Computed values

r2SCAN meta-GGA gives the (213) surface of Rh3Cu (I4/mmm) a surface energy of 2.33 J/m2. the free ion's multiplets gives rhombohedral CsDySe2 (R-3m, No. 166) a free f ion's effective moment at 300 K of 10.6 μB. G0W0 from r²SCAN predicts that LiBaAl3N4 (Cm) has a computed excess of the least direct gap over the band gap by G0W0, before the exciton of 0.07 eV. DD-RSH-CAM with spin-orbit coupling predicts that monoclinic RbTh2(AsO4)3 (C2/c, No. 15) has a computed excess of the least direct gap over the band gap by DD-RSH-CAM of 0.00 eV. r2SCAN meta-GGA gives Rh2HfIn (I4/mmm) a volume of 16.6 Å³/atom. r2SCAN meta-GGA gives monoclinic RbBiO2 (010) (C2/c, No. 15) a surface energy of 0.18 J/m2. r2SCAN meta-GGA gives monoclinic Rb3Ba10Cu2Nb15O50 (P2/m, No. 10) a computed band gap of 0.68 eV. r²SCAN+U predicts that beta-MnO2 has a magnetic moment of 0.00 μB/atom. r²SCAN+rVV10 gives hexagonal W3MoSe2S6 (P63/mmc, No. 194) a volume of 18.8 Å³/atom. r2SCAN meta-GGA gives MnFe3Co4 (Im-3m) a bulk modulus of 204 GPa. r2SCAN meta-GGA predicts that cubic Laves phase TaBe2 has a mean energy of a set of vacancies of 2.26 eV. r²SCAN+rVV10 gives monoclinic FeSb8(BF4)7F36 (Cm, No. 8) (remark: the magnetic order is undecided) a largest atomic moment of 3.72 μB, a magnetisation of 0.06 T and a lead of parallel spins over the best other order of 0.0 meV per magnetic atom.